GeO6SnZn2 (space group R3) by rigid-ion Morse (force field) -> aggregate shear-wave velocity V_S 3.294 km s⁻¹, Debye temperature from elastic wave velocities 501.7 K
C2HfN4RuTi4 (space group C2) by MACE-MPA-0 (machine-learned potential) -> aggregate shear-wave velocity V_S 4.318 km s⁻¹, Debye temperature from elastic wave velocities 662.3 K
indium aluminum gallium oxide (In2AlGaO6) (space group R3) by SevenNet-0 (machine-learned potential) -> aggregate shear-wave velocity V_S 3.271 km s⁻¹, Debye temperature from elastic wave velocities 488.9 K
SSb2Te2 (space group P2_1/m) by PBE -> aggregate shear-wave velocity V_S 1.194 km s⁻¹, Debye temperature from elastic wave velocities 122.7 K
AsP3Sn4 (space group Pm-3m) by PET-OMAD-S (machine-learned potential) -> aggregate shear-wave velocity V_S 2.542 km s⁻¹, Debye temperature from elastic wave velocities 303.0 K
HgS2Se2SnZn (space group C2) by PET-OMAD-S (machine-learned potential) -> aggregate shear-wave velocity V_S 1.749 km s⁻¹, Debye temperature from elastic wave velocities 197.3 K
AlGaInN5Sc2 (space group Cm) by PET-OMAD-S+D3(BJ) (machine-learned potential) -> aggregate shear-wave velocity V_S 4.588 km s⁻¹, Debye temperature from elastic wave velocities 694.9 K
Ti-Co compound TiCo5 (space group R32) by PET-OMat-S (machine-learned potential) -> aggregate shear-wave velocity V_S 2.921 km s⁻¹, Debye temperature from elastic wave velocities 432.8 K
C7Ge (space group P-43m) by r2SCAN -> aggregate shear-wave velocity V_S 8.509 km s⁻¹, Debye temperature from elastic wave velocities 1442 K
titanium cobalt palladium germanide (Ti3Co2PdGe3) (space group Amm2) by SevenNet-0 (machine-learned potential) -> aggregate shear-wave velocity V_S 2.291 km s⁻¹, Debye temperature from elastic wave velocities 316.1 K
B2C4ScZr3 (space group Amm2) by PET-OMAD-S (machine-learned potential) -> aggregate shear-wave velocity V_S 4.156 km s⁻¹, Debye temperature from elastic wave velocities 608.2 K
cesium potassium fluoride (CsK3F4) (space group Pm-3m) by PET-MAD-S 1.6 (machine-learned potential) -> aggregate shear-wave velocity V_S 2.333 km s⁻¹, Debye temperature from elastic wave velocities 278.7 K
SnPbSi3Ge5 (space group P1) by PET-MAD-S 1.6 (machine-learned potential) -> aggregate shear-wave velocity V_S 2.678 km s⁻¹, Debye temperature from elastic wave velocities 304.9 K
aluminum indium sulfide (AlIn3S6) (space group R3) by MACE-MPA-0 (machine-learned potential) -> aggregate shear-wave velocity V_S 2.418 km s⁻¹, Debye temperature from elastic wave velocities 292.0 K
Mo2WAl (space group Imm2) by PET-MAD-S 1.6 (machine-learned potential) -> aggregate shear-wave velocity V_S 3.154 km s⁻¹, Debye temperature from elastic wave velocities 418.9 K
lanthanum platinum bismuth antimonide (La4Pt4Bi3Sb) (space group P-43m) by r2SCAN -> aggregate shear-wave velocity V_S 1.791 km s⁻¹, Debye temperature from elastic wave velocities 197.9 K
C4Hf2NNbTi2 (space group Imm2) by SevenNet-0 (machine-learned potential) -> aggregate shear-wave velocity V_S 3.909 km s⁻¹, Debye temperature from elastic wave velocities 577.6 K
Mn-Fe-Co compound Mn2FeCo5 (space group C2/m) by PET-OMat-S (machine-learned potential) -> aggregate shear-wave velocity V_S 2.982 km s⁻¹, Debye temperature from elastic wave velocities 439.7 K
CsKH6SnO6 (space group R3) by PBE -> aggregate shear-wave velocity V_S 1.351 km s⁻¹, Debye temperature from elastic wave velocities 196.8 K
SnSiGe2S8 (space group C2) by PET-OMat-S (machine-learned potential) -> aggregate shear-wave velocity V_S 2.131 km s⁻¹, Debye temperature from elastic wave velocities 237.2 K
zinc cadmium arsenide (Zn3CdAs8) (space group C222) by PBEsol -> aggregate shear-wave velocity V_S 2.173 km s⁻¹, Debye temperature from elastic wave velocities 258.4 K
GeO8SiTh2 (space group I-4m2) by r2SCAN -> aggregate shear-wave velocity V_S 2.892 km s⁻¹, Debye temperature from elastic wave velocities 402.2 K
Ta5NbAs2P4 (space group Cm) by MACE-MPA-0 (machine-learned potential) -> aggregate shear-wave velocity V_S 3.380 km s⁻¹, Debye temperature from elastic wave velocities 442.1 K
Ga4P3Sb (space group P-43m) by PBE+D3 -> aggregate shear-wave velocity V_S 3.124 km s⁻¹, Debye temperature from elastic wave velocities 364.0 K